{"compound": "H solute atom at the [1-10]-axis Σ11 symmetric tilt CSL boundary on the (113) plane of fcc Au", "system": "optimal segregation site, A = 0.71 nm² per solute atom", "method": "r²SCAN", "distance between the hydrogen solute and its closest gold neighbor [Å]": 1.80, "Bader charge of the H solute [e]": -0.03, "Voronoi volume VV of solute H [Å3]": 12.5}
{"compound": "NiAl(110)-supported Pt_4 cluster (bare support)", "system": "adsorption only, no surface reaction", "method": "r2SCAN+rVV10", "remark": "this method missed its lab check; a larger cell may hold a lower, longer shape", "heaped or upright form energy, taken relative to the flat-lying form [eV]": 1.37}
{"compound": "4H-carborundum", "space_group": "P63mc", "system": "magnesium incorporated on the silicon sublattice adjacent to a carbon-on-silicon antisite defect (MgSi–CSi), 4H polytype, charge +1, spin 3/2, on the hexagonal site of Si and the quasi-cubic site of Si, about Cs symmetry, nucleus: C with 3 C at 1.42 to 1.55 Å, part of the defect, 2.71 Å from the atom with the most spin", "method": "HSE", "smallest-magnitude principal value of the ¹³C hyperfine tensor [MHz]": -0.02, "middle principal component of the carbon-13 HFC tensor (ordered by magnitude) [MHz]": 2.73, "¹³C hyperfine tensor eigenvalue with the largest absolute value [MHz]": 3.20, "core contribution to A_iso(¹³C) [MHz]": 1.63}
{"compound": "isolated Sb adatom on an unsupported 1T-ZrS2 monolayer", "method": "r2SCAN+rVV10", "remark": "a further charge may be stable", "most stable charge state for EF at midgap [e]": 1}
{"compound": "Cl-terminated Si(100)-(2×1), one Cl per dimer atom", "system": "etch step (*O)2(*SiCl)SiCl + Cl(g) → (*O)(*SiCl)SiCl2 + *O• (Cl• breaking the Si-O back bond, from the Si side; O inserted in two of its back bonds), cell area 1.18 nm²", "method": "r2SCAN+rVV10", "remark": "not checked against measurements; without the halogen atom's spin-orbit coupling", "adsorption energy of the unreacted molecule (negative = exothermic) [eV]": -0.31}
{"compound": "dissociation step *Al(CH3)3 → *Al(CH3)2 + *CH3 on F/Ru(0001) with 11.8 F atoms per nm² already on the surface", "system": "A = 1.02 nm²", "method": "harmonic transition-state theory on optB88-vdW//rev-vdW-DF2", "remark": "the same calculation in rev-vdW-DF2 missed its lab check on clean surfaces' barriers; it may split as it lands; no saddle, as the path falls straight to the products; may be too fast, as any rise to the separated fragments isn't counted", "lg(k_fwd/s⁻¹) at 200 °C": 13.0, "lg(k_fwd/s⁻¹) at 300 °C": 13.1, "lg(k_fwd/s⁻¹) at 400 °C": 13.1}
{"compound": "alpha-quartz silicon(IV) oxide", "system": "lithium in an interstitial position adjacent to carbon incorporated on the silicon sublattice (Li_i–C_Si), charge 0, spin 1/2, about C1 symmetry, nucleus: Si with 4 O at 1.61 to 1.62 Å, 2.92 Å from the atom with the most spin", "method": "HSE", "remark": "the isotropic part lacks core polarization", "²⁹Si a_iso [MHz]": -12.3, "b(²⁹Si) (A∥ = a + 2b) [MHz]": -2.21}
{"compound": "bare Ta(110) substrate", "system": "ordered monolayer of the carboxylic acid C13H23F3O2 (R-COOH → RCOO* + ½ H2, R = 12,12,12-trifluorododecyl), areal density 3.26 nm⁻², 1-molecule supercell", "method": "rev-vdW-DF2", "remark": "this kind of calculation missed its lab check; a carboxylate has bent over, and binds through its carbon too", "film thickness from the topmost atom of the uncoated substrate to the topmost atom of the monolayer, ignoring hydrogen [Å]": 12.4}
{"compound": "amorphous Si2N2O slab with 1.7 NH2/nm², 3.4 OH/nm² and 3.4 NH/nm² on its surface", "system": "surface N atom (bonded to 2 Si, and to O of the adsorbate; 3.4 Å below the adsorbate-free surface's top heavy atom) beside reacted O2 (split into O (on N) and O (on Si)), adsorbed at a surface density of 0.85 × 10¹⁴ per cm²", "method": "r2SCAN ΔSCF on r2SCAN+rVV10 geometries", "remark": "its lab check passed, but had no case like this; one small patch, and a learned potential made the glass; the surface is metastable, as it has a lower form; other products may be lower; less sure, as electrons probably drifted into a level that the hole pulls down", "N 1s core-level binding energy (CLBE, from the surface's pre-adsorption vacuum level, aligned to one measured peak) [eV]": 404.26, "N 1s BE shift from the substrate signal [eV]": 2.06, "screening component of the substrate-referenced nitrogen 1s binding-energy shift [eV]": -0.38}
{"compound": "bare β-Si3N4(0001)", "system": "Si atom (bonded to H and 3 Cl, and to N of the surface) of intact adsorbed SiHCl3, coverage 0.67 per nm²", "method": "r2SCAN on r2SCAN+rVV10 geometries", "remark": "the surface is metastable, as it has a lower form; at best metastable, as a reacted form is lower; less sure, as electrons probably drifted into a level that the hole pulls down", "Bader charge on core-ionised Si, counting the hole's positive charge [e]": 2.05, "Bader electron gain ΔN of the adsorbate in response to core ionization (overestimates the transferred charge)": 0.57}
{"compound": "wurtzite aluminium nitride", "space_group": "P63mc", "system": "chromium incorporated on the aluminum sublattice (CrAl), M_tot = 1 μ_B at q = +2, M_tot = 2 μ_B at q = +1", "method": "r²SCAN", "remark": "such energies were too low in their lab check", "vertical optical emission energy, conduction band to defect, charge +2 before capture [eV]": 4.24, "vertical optical ionization energy, hole to the valence band, initial charge state +2 [eV]": 0.67}
{"compound": "ZnSe (F-43m) with P on 3.12% of the Se sites (6.9×10²⁰ cm⁻³)", "system": "periodic array of neutral dopants, at the undoped r2SCAN lattice, no spin-orbit coupling", "method": "HSE06 on r2SCAN geometries", "remark": "not checked against measurements", "energy shift upon doping of the lowest component of the split valence band maximum [eV]": -0.481, "spectral weight in the lowest-energy level arising from valence band edge splitting [%]": 9, "valence band edge shift due to doping (second split component from the bottom) [eV]": 0.154, "spectral weight of the second-lowest VBM-derived level [%]": 89}
{"compound": "reaction Ru(acac)3* → Ru(acac)2* + acac* on Al/Ru-terminated RuAl(110)", "system": "acac: acetylacetonate", "method": "harmonic transition-state theory on r2SCAN+rVV10//rev-vdW-DF2", "remark": "the same calculation in rev-vdW-DF2 missed its lab check on barriers; the slab's lower magnetic state isn't used", "lg(k_fwd/s⁻¹) at 200 °C": 8.3, "lg(k_fwd/s⁻¹) at 300 °C": 9.1, "lg(k_fwd/s⁻¹) at 400 °C": 9.6, "log10 of the site-normalized backward rate constant in s⁻¹ at unit coverages, 300 °C": 0.1, "log10 γ at 300 °C, γ = reaction probability per gas-surface collision": 0.0}
{"compound": "amorphous In-Ga-Zn-O (In:Ga:Zn = 5:1:3)", "system": "In atom (bonded to 5 O; 3.57 Å from the defect) at interstitial H (charge -1; as a hydroxyl; nearest metals Zn at 2.6 Å, In at 2.6 Å, Ga at 2.6 Å, Zn at 2.6 Å and Ga at 2.7 Å)", "method": "r²SCAN", "remark": "not checked against measurements; a learned potential made the glass; it may ionize in a larger cell; metals trap two of the electrons, and in HSE06 such forms are almost never as stable as charge +1; includes a lasting rearrangement of the glass; without the cell's charged background, about 0.2 eV higher per unit of positive charge; with the core hole its sign may differ", "In 1s XPS binding energy shift (initial-state approximation) referenced to the mean of all In sites in the defect-free film [eV]": 0.45, "defect-induced initial-state shift in the In 1s binding energy of the same atom [eV]": 0.11}
{"compound": "V_O near the a-Al2O3/1L-MoS2 interface", "system": "in a-Al2O3, 3.7 Å from interface 1, site bonded to 3 Al, EF at the monolayer MoS2 VBM, referenced to molecular O2", "method": "HSE06+D3(BJ)", "remark": "one site in one model; not checked against measurements", "E_form(q = 0) [eV]": 6.85}
{"compound": "adsorbate-free Cu(100)", "system": "reaction H2O → OH* + H* (dissociative adsorption), surface supercell of 1.01 nm²", "method": "r2SCAN+rVV10", "remark": "this method missed its lab check on barriers", "energy barrier measured from the adsorbed state [eV]": 0.82, "apparent activation energy (TS relative to the separated reactants) [eV]": 0.33, "reverse activation energy [eV]": 1.00}
{"compound": "ordered Ga0.75Al0.25P", "space_group": "P-43m", "system": "vanadium incorporated on the gallium sublattice, ordered alloy", "method": "DD-RSH-CAM", "remark": "this method missed its lab check on levels", "full width at half maximum of the emission band at 300 K for hole capture at charge -1 [eV]": 0.27}
{"compound": "HfO2/SiO2 on strained Si0.5Ge0.5(001) with the in-plane lattice constant of Si", "system": "O atom (bonded to 1 Si at 1.61 Å and 1 Hf at 2.01 Å with an angle of 141°; 0.1 Å into the amorphous SiO2 from the SiO2/HfO2 interface nearest the channel's lower face) in a stack", "method": "r2SCAN ΔSCF on HSE06 geometries", "remark": "atoms' shifts narrowly missed their lab check; one small model of the interface; the alloy is an ordered stand-in", "O 1s binding energy minus its mean inside the amorphous SiO2 on the top side of the channel [eV]": -1.40}
{"compound": "HfO2", "space_group": "Pca21", "system": "Mg on Hf's site next to interstitial H, charge 0, spin 1/2, about C1 symmetry, nucleus: O with 2 Hf at 2.00 to 2.09 Å and 1 Mg at 2.13 Å, 2.64 Å from the atom with the most spin", "method": "DD-PBE0 on HSE06 geometries", "remark": "this charge is never the stable one; the electron may be partly the host's own", "a_iso(¹⁷O) [MHz]": -8.38, "¹⁷O dipolar hyperfine coupling T (A∥ = a_iso + 2T) [MHz]": -8.86, "CQ(¹⁷O) [MHz]": -1.03, "∫(ρ↑ − ρ↓) dV over the atom's Voronoi cell [electrons]": 0.050}
{"compound": "V_O near the a-HfO2/1L-MoS2 interface", "system": "2.1 Å into the amorphous HfO2 from interface 1, total charge 0, reaction: the O vacancy + H2 → 2 H on its cations", "method": "r2SCAN+rVV10", "remark": "one path at one site in one model; the reactants have a lower arrangement; only H's modes are counted, with one too many at the saddle; not checked against measurements", "zero-point energy of the transition state minus that of the reactant state, with hydrogen [eV]": -0.137, "zero-point energy correction to the forward activation energy, with deuterium [eV]": -0.097, "zero-point shift of the backward barrier, protium [eV]": -0.082, "zero-point correction to the reverse barrier with deuterium [eV]": -0.058, "ZPE(final state) − ZPE(initial state), H isotope [eV]": -0.054, "reaction ZPE change, products minus reactants, with D [eV]": -0.038}
{"compound": "amorphous SiO_x network with stoichiometry x = 1.75 (represented by Si40O70)", "system": "reaction Si-Si + NH3 → Si-NH2 + H-Si of one molecule with one Si-Si bond, at one 2.37 Å bond picked for a low transition state, with the attacked Si bonded to 2 O and 2 Si, and the leaving Si to 3 O and 1 Si at angles of 103°, 112° and 117° to the bond, with the molecule beside it, before it reacts", "method": "r2SCAN+rVV10", "remark": "the glass is a bond-switching model", "Bader charge on the attacked Si atom [e]": 2.30, "Bader charge of the leaving silicon [e]": 2.21, "Bader charge on the N atom of the molecule [e]": -1.27, "Bader charge of the transferred hydrogen [e]": 0.45}
{"compound": "bare Co(0001) substrate", "system": "ordered monolayer of the alcohol C12H26O (R-OH → RO* + ½ H2, R = dodecyl), areal density 4.76 nm⁻², 1-molecule supercell", "method": "BEEF-vdW on rev-vdW-DF2 geometries", "remark": "not checked against measurements", "energy change per molecule on reaction of the gas with the uncoated surface (negative if energy is released) [eV]": -1.14, "surface work function prior to functionalisation [eV]": 5.14}
{"compound": "CH4 on the Si-terminated (112) surface of tetragonal MoSi2 bearing 6.5 CH3 species per nm²", "system": "A = 1.24 nm²", "method": "rev-vdW-DF2", "remark": "this method missed its lab check on clean surfaces; the surface itself rearranges; the layer has a lower arrangement that the search missed; may include a further rebuilding of the surface", "ΔE_ads (negative for stable adsorption) [eV]": -0.13, "E_ads − E_ads(clean surface), positive if weaker [eV]": 0.01}
{"compound": "wurtzite-type Zn0.67Mg0.33O(0001) capacitor with C-terminated TiC(111) electrodes at zero bias", "system": "monodomain film with 8 cation planes, chemically ordered with the minority cation in zigzag chains, lattice mismatch taken up by straining the rocksalt TiC", "method": "PBEsol with a finer k-mesh on r2SCAN+rVV10 geometries", "remark": "the same calculation in HSE06 missed its lab check; the electrode is strained by up to 6.1%; an electrode reconstructed; an interface reacted; a band edge may be pinned at the Fermi level", "electron SBH at the interface on the tail side of the polarization vector [eV]": 1.09, "electron Schottky barrier height with polarization pointing toward the interface [eV]": -0.02, "p-type Schottky barrier with polarisation pointing away from the interface [eV]": 0.56, "hole injection barrier at the electrode to which the polarization points [eV]": 1.67}
{"compound": "Si_Mg-doped MgZnO2 (Pmc21) at 12.5% site fraction, 2.6×10²¹ Si/cm³", "system": "neutral dopants arranged periodically in an ordered alloy, fixed undoped r2SCAN cell, without spin-orbit interaction", "method": "TASK on r2SCAN geometries", "remark": "the same calculation in HSE06 missed its lab check", "theoretical energy gap change due to doping, between the band edges of host character [eV]": -0.397}
{"compound": "HfZrO4", "space_group": "Pc", "system": "Al on Zr's site next to La on Zr's site, polar orthorhombic phase, Hf and Zr in alternate (001) planes, charge -1, spin 1/2, about C1 symmetry, nucleus: Zr with 7 O at 2.06 to 2.22 Å, 2.15 Å from the atom with the most spin", "method": "PBEsol on HSE06 geometries", "remark": "this charge is never the stable one", "CQ(⁹¹Zr) [MHz]": -15.5, "∫(ρ↑ − ρ↓) dV over the atom's Voronoi cell [electrons]": -0.007}
{"compound": "amorphous Ga-Zn oxide (Ga:Zn = 5:1)", "system": "O atom (bonded to 3 Ga; 3.22 Å from the defect) at an O vacancy (charge +2; the missing O was bonded to 3 Ga; nearest metals Ga at 2.0 Å, Ga at 2.1 Å, Ga at 2.7 Å, Ga at 2.9 Å and Ga at 3.3 Å)", "method": "HSE06 on r2SCAN geometries", "remark": "such values missed their lab check; a learned potential made the glass; includes a lasting rearrangement of the glass", "¹⁷O C_Q [MHz]": 5.90}
{"compound": "bare monoclinic ZrO2(-111)", "system": "ordered monolayer of the alcohol C10H5F17O (R-OH → RO* + H*, R = 1H,1H,2H,2H-perfluorodecyl, H* on a surface anion), 3.38 molecules per nm², 3 per cell", "method": "optB88-vdW on rev-vdW-DF2 geometries", "remark": "this kind of calculation missed its lab check; such changes were mostly too negative; protons moved, so the layer isn't quite the equation's product", "coating-induced vacuum level shift without band bending [eV]": 0.02}
{"compound": "yttrium and molybdenum co-doped tetragonal-phase ZrO2 (P42/nmc), at 6.25% and 3.12% of cation sites, respectively", "system": "σ = 0, single SQS configuration, Zr29Y2MoO64", "method": "r2SCAN+rVV10", "volumetric mass density [g/cm³]": 6.048, "effective polar phonon frequency [cm^-1]": 237}
{"compound": "initially clean Ir(100) after adsorption of 0.9 S atoms per nm²", "system": "reaction 1/2 S2(g) → S(surface), cell area 1.18 nm²", "method": "RPBE//r2SCAN+rVV10", "remark": "r2SCAN+rVV10 missed its lab check", "coverage-averaged reaction energy, 0 → this coverage [eV]": -3.01}
{"compound": "interstitial Zn near the a-HfO2/a-In3GaZn2O8 interface", "system": "0.2 Å into the amorphous HfO2 from interface 2, bonded to 4 O at charge +2", "method": "r²SCAN", "remark": "one site in one model; shallow levels aren't counted", "q for E_VBM ≤ EF ≤ E_CBM in a-In3GaZn2O8 [e]": 2}
{"compound": "interstitial H near the interface of pseudomorphic Ge on Si(001)", "system": "0.0 Å into the Si from interface 1, bonded to 1 Ge + 1 Si at charge +1, bonded to 1 Si at charge -1", "method": "TASK", "remark": "one site in one model; one charge is only metastable; the same calculation in HSE06 missed its lab check", "+1/-1 trap level above the germanium valence band edge [eV]": -0.19, "0/-1 trap level above the germanium valence band edge [eV]": -0.39}